DFT results

| crystal | symmetry | system | functional | result |
|---|---|---|---|---|
| CsRbLi2Te2 | P4mm | - | r2SCAN | lowest zone-center optical phonon frequency (negative if imaginary) 52.17 cm-1 |
| Cd4HgZnS6 | P3m1 | - | PET-OMAD-S (machine-learned potential) | lowest zone-center optical phonon frequency (negative if imaginary) 21.11 cm-1 |
| rhombohedral Ag2TiCl6 (silver titanium chloride) | #148 | - | PET-MAD-S 1.6+D3(BJ) (machine-learned potential) | lowest zone-center optical phonon frequency (negative if imaginary) 44.41 cm-1 |
| rhombohedral Co2NiPt2 intermetallic | #160 | - | PBEsol | lowest zone-center optical phonon frequency (negative if imaginary) 89.24 cm-1 |
| orthorhombic Ti3Nb2VGeSi2 | #38 | - | PET-MAD-S 1.6 (machine-learned potential) | lowest zone-center optical phonon frequency (negative if imaginary) 125.3 cm-1 |
| tetragonal Au2NiSn intermetallic | #123 | - | LDA | lowest zone-center optical phonon frequency (negative if imaginary) 35.05 cm-1 |
| orthorhombic MgSc3S (magnesium scandium sulfide) | #63 | - | SevenNet-l3i5 (machine-learned potential) | lowest zone-center optical phonon frequency (negative if imaginary) 67.56 cm-1 |
| monoclinic Lu2ScAlO6 (lutetium scandium aluminum oxide) | #12 | +3% uniaxial strain parallel to [010] | PBEsol | lowest zone-center optical phonon frequency (negative if imaginary) -52.35 cm-1; orientationally averaged electronic relative permittivity εr,∞ 4.525; isotropically averaged refractive index n(λ → ∞) 2.127 |